DFT results

According to SCAN, NbO₆Sr₂Zr (P4/mmm, #123) (initial space group P4mm) (remark: doubtful: it includes the strain energy of another functional's geometry) has a formation enthalpy of -3.38 eV/atom.